DFT results

| Formula | Case | Method | Remark | Result |
|---|---|---|---|---|
| Ru(0001), with a quarter layer of O in hcp hollows (2×2) | surface Ru atom (bonded to O and 9 Ru, and to Cl of the adsorbate; 1.1 Å below the adsorbate-free surface's top heavy atom; one of 2 alike) beside reacted SOCl2 (split into OS (on Ru) and 2 × Cl (on Ru)), coverage 0.99 per nm² | RPBE ΔSCF on r2SCAN+rVV10 geometries | other products may be lower | Ru 3d5/2 binding energy (referenced to the Fermi level, calibrated to one measured line) 280.11 eV; ruthenium 3d5/2 core-electron binding energy shift (ΔCEBE) from the same level in the substrate 0.12 eV |
| bare RuAl(110) | surface Ru atom (bonded to 6 Al and 4 Ru, and to Cl of the adsorbate; 0.2 Å above the adsorbate-free surface's top heavy atom; one of 3 alike) beside intact adsorbed SnCl4, coverage 1.00 per nm² | RPBE ΔSCF on r2SCAN+rVV10 geometries | its lab check passed, but had no case like this; partly dissociated, with a bond stretched by over 18%; its calibration, in a metal, may not carry over; at best metastable, as a reacted form is lower | Ru 3d5/2 binding energy (referenced to the Fermi level, calibrated to one measured line) 278.87 eV |